First-principles data

Calculations on a lone copper adatom at an A step on Cu(111) whose edge has indium in every second site with r²SCAN+rVV10 (remark: this method missed its lab check on barriers; the adatom is metastable, as it's lower once it enters or rearranges the surface; the added element's arrangement is assumed) yield a hopping barrier on the upper terrace of 0.061 eV, a hopping barrier along the step's foot of 0.317 eV, a barrier for descending the step by a hop, from its upper edge of 0.623 eV, a Ehrlich-Schwoebel barrier by a hop (descent saddle less terrace saddle) of 0.492 eV, a barrier for descending the step by exchange, from its upper edge of 0.167 eV and a Ehrlich-Schwoebel barrier by exchange (descent saddle less terrace saddle) of 0.036 eV.